## AgInSn [P3m1, No. 156]
PBE+SOC results
density of states N(E) averaged over approximately E_F ± 0.2 eV: 0.445 states/eV per atom